Computed values

PBEsol on HSE06 geometries run on zircon-type HfSiO4, B dopant on a Si site, charge +1, spin 1, about C2v symmetry, nucleus: O with 1 B at 1.55 Å and 2 Hf at 2.32 to 2.46 Å, with the most spin, mean of 2 alike (remark: a lower, rearranged state exists; another electronic state than HSE06's) finished: isotropic ¹⁷O hyperfine coupling a = -9.74 MHz, axial ¹⁷O hyperfine coupling b (A∥ = a + 2b) = -8.42 MHz, quadrupole coupling eQVzz/h of ¹⁷O = 2.36 MHz, net spin on the atom (in its Voronoi cell) = 0.608 electrons
r²SCAN on HSE06 geometries run on monoclinic HfO2, P dopant on an O site, charge +2, spin 1/2, on the O site with 3 Hf at a mean 2.08 Å, about C1 symmetry, nucleus: O with 1 P at 1.69 Å and 3 Hf at 2.20 to 2.26 Å, 1.69 Å from the atom with the most spin (remark: this charge is never the stable one; in a test radical the isotropic part was over 25% off the all-electron value) finished: isotropic ¹⁷O hyperfine coupling a = -21.9 MHz, axial ¹⁷O hyperfine coupling b (A∥ = a + 2b) = -11.1 MHz
PBEsol on HSE06 geometries run on α-quartz SiO2 (P3221), interstitial Li, charge 0, spin 1/2, about C1 symmetry, nucleus: O with 2 Si at 1.60 to 1.61 Å, 3.46 Å from the atom with the most spin (remark: this charge is never the stable one; its structure isn't quite that of the measured centre) finished: isotropic ¹⁷O hyperfine coupling a = -23.3 MHz, axial ¹⁷O hyperfine coupling b (A∥ = a + 2b) = -1.16 MHz, quadrupole coupling eQVzz/h of ¹⁷O = -5.21 MHz, net spin on the atom (in its Voronoi cell) = 0.036 electrons
DD-PBE0 on HSE06 geometries run on rutile TiO2 (P42/mnm), Al on Ti's site, charge +1, spin 1, about Cs symmetry, nucleus: O with 3 Ti at 1.95 to 1.96 Å, 2.73 Å from the atom with the most spin, mean of 4 alike finished: isotropic ¹⁷O hyperfine coupling a = -1.53 MHz, axial ¹⁷O hyperfine coupling b (A∥ = a + 2b) = -2.33 MHz, quadrupole coupling eQVzz/h of ¹⁷O = 1.48 MHz, net spin on the atom (in its Voronoi cell) = 0.025 electrons
r²SCAN on HSE06 geometries run on θ-Al2O3 (C2/m), vacancy of Al, charge +1, spin 1, on the Al site with 4 O at a mean 1.77 Å, about C1 symmetry, nucleus: O with 3 Al at 1.76 to 1.84 Å, 7.72 Å from the atom with the most spin (remark: the state is in doubt; in a test radical the isotropic part was over 25% off the all-electron value) finished: isotropic ¹⁷O hyperfine coupling a = -3.95 MHz, axial ¹⁷O hyperfine coupling b (A∥ = a + 2b) = -2.62 MHz
HSE06 run on 4H-SiC (P63mc), O on C's site next to O on C's site, 4H polytype, charge +1, spin 1/2, on the hexagonal site of C and the hexagonal site of C, about C1 symmetry, nucleus: O with 3 Si at 1.81 to 1.87 Å, part of the defect, 3.91 Å from the atom with the most spin (remark: this charge is never the stable one) finished: isotropic ¹⁷O hyperfine coupling a = -0.51 MHz, axial ¹⁷O hyperfine coupling b (A∥ = a + 2b) = -0.61 MHz, quadrupole coupling eQVzz/h of ¹⁷O = 6.69 MHz, field-gradient asymmetry η = 0.05, net spin on the atom (in its Voronoi cell) = 0.005 electrons, net p spin on the atom (in its PAW sphere) = 0.003 electrons
DD-PBE0 on HSE06 geometries run on Si, substitutional Al neighboring an interstitial O atom, charge 0, spin 1/2, about Cs symmetry, nucleus: O with 1 Si at 1.61 Å and 1 Al at 1.69 Å, part of the defect, 2.86 Å from the atom with the most spin (remark: this charge is never the stable one; probably depends on the cell's size; sensitive to the k-mesh; rough, as it's sensitive to the k-mesh) finished: isotropic ¹⁷O hyperfine coupling a = -14.0 MHz, axial ¹⁷O hyperfine coupling b (A∥ = a + 2b) = -2.99 MHz
r²SCAN on HSE06 geometries run on HfZrO4 (Pc), vacancy of O, polar orthorhombic phase, Hf and Zr in alternate (001) planes, charge +1, spin 1/2, on the O site with 1 Hf and 2 Zr at a mean 2.11 Å, about C1 symmetry, nucleus: O with 2 Hf at 2.05 to 2.14 Å and 1 Zr at 2.13 Å, 3.21 Å from the atom with the most spin (remark: in a test radical the isotropic part was over 25% off the all-electron value) finished: isotropic ¹⁷O hyperfine coupling a = -12.2 MHz, axial ¹⁷O hyperfine coupling b (A∥ = a + 2b) = -4.33 MHz
DD-PBE0 on HSE06 geometries run on ZnO, Cu dopant on a Zn site neighboring a vacant O site, charge +2, spin 1/2, about Cs symmetry, nucleus: O with 1 Cu at 1.89 Å and 3 Zn at 1.99 to 2.02 Å, 1.89 Å from the atom with the most spin finished: isotropic ¹⁷O hyperfine coupling a = -43.0 MHz, axial ¹⁷O hyperfine coupling b (A∥ = a + 2b) = -19.8 MHz, quadrupole coupling eQVzz/h of ¹⁷O = -2.71 MHz, net spin on the atom (in its Voronoi cell) = 0.113 electrons
r²SCAN on HSE06 geometries run on zircon (ZrSiO4), vacant O site, charge -1, spin 1/2, about Cs symmetry, nucleus: O with 1 Si at 1.64 Å and 2 Zr at 2.11 to 2.25 Å, 2.25 Å from the atom with the most spin (remark: in a test radical the isotropic part was over 25% off the all-electron value) finished: isotropic ¹⁷O hyperfine coupling a = -0.61 MHz, axial ¹⁷O hyperfine coupling b (A∥ = a + 2b) = -1.68 MHz
HSE06 run on monoclinic ZrO2 (P21/c), Cl on O's site, charge +2, spin 1/2, on the O site with 3 Zr at a mean 2.09 Å, about C1 symmetry, nucleus: O with 3 Zr at 2.05 to 2.18 Å, 2.62 Å from the atom with the most spin (remark: this charge is never the stable one) finished: isotropic ¹⁷O hyperfine coupling a = -11.5 MHz, axial ¹⁷O hyperfine coupling b (A∥ = a + 2b) = -10.3 MHz, quadrupole coupling eQVzz/h of ¹⁷O = -0.99 MHz, field-gradient asymmetry η = 0.54, net spin on the atom (in its Voronoi cell) = 0.059 electrons, net s spin on the atom (in its PAW sphere) = 0.002 electrons
PBEsol on HSE06 geometries run on MgO, vacant Mg site neighboring an interstitial H atom, charge 0, spin 1/2, about C4v symmetry, nucleus: O with 5 Mg at 2.02 to 2.06 Å, 3.05 Å from the atom with the most spin, mean of 4 alike (remark: HSE06, which gave the structure, may spread the hole too far) finished: isotropic ¹⁷O hyperfine coupling a = -1.51 MHz, axial ¹⁷O hyperfine coupling b (A∥ = a + 2b) = -7.01 MHz, quadrupole coupling eQVzz/h of ¹⁷O = 0.88 MHz, net spin on the atom (in its Voronoi cell) = 0.045 electrons
PBEsol on HSE06 geometries run on β-Ga2O3 (C2/m), N dopant on an O site neighboring a N dopant on an O site, charge -1, spin 1/2, on the O site with 3 Ga at a mean 1.87 Å and the O site with 3 Ga at a mean 1.87 Å, about C2h symmetry, nucleus: O with 4 Ga at 1.88 to 2.15 Å, 2.88 Å from the atom with the most spin, mean of 4 alike (remark: this charge is never the stable one) finished: isotropic ¹⁷O hyperfine coupling a = 3.14 MHz, axial ¹⁷O hyperfine coupling b (A∥ = a + 2b) = -0.18 MHz, net spin on the atom (in its Voronoi cell) = -0.002 electrons
r²SCAN on HSE06 geometries run on InGaZnO4 (P2/m), Zn-on-Ga antisite neighboring a Zn-on-Ga antisite, Ga and Zn ordered in rows, charge 0, spin 1, about C2h symmetry, nucleus: O with 1 Ga at 1.88 Å and 3 Zn at 1.95 to 2.20 Å, 2.8 Å from the atom with the most spin, mean of 4 alike (remark: in a test radical the isotropic part was over 25% off the all-electron value) finished: isotropic ¹⁷O hyperfine coupling a = -0.69 MHz, axial ¹⁷O hyperfine coupling b (A∥ = a + 2b) = -3.12 MHz
DD-PBE0 on HSE06 geometries run on bixbyite In2O3 (Ia-3), Li dopant on an In site, charge -1, spin 1/2, on the In site with 6 O at a mean 2.19 Å, about C1 symmetry, nucleus: O with 1 Li at 2.09 Å and 3 In at 2.15 to 2.18 Å, 2.92 Å from the atom with the most spin (remark: this charge is never the stable one) finished: isotropic ¹⁷O hyperfine coupling a = -5.32 MHz, axial ¹⁷O hyperfine coupling b (A∥ = a + 2b) = -6.68 MHz, quadrupole coupling eQVzz/h of ¹⁷O = 2.66 MHz, net spin on the atom (in its Voronoi cell) = 0.036 electrons
r²SCAN on HSE06 geometries run on sinoite (Si2N2O), C dopant on a N site neighboring a vacant O site, charge 0, spin 1/2, about C1 symmetry, nucleus: O with 2 Si at 1.63 Å, 2.89 Å from the atom with the most spin (remark: in a test radical the isotropic part was over 25% off the all-electron value) finished: isotropic ¹⁷O hyperfine coupling a = -6.56 MHz, axial ¹⁷O hyperfine coupling b (A∥ = a + 2b) = -2.90 MHz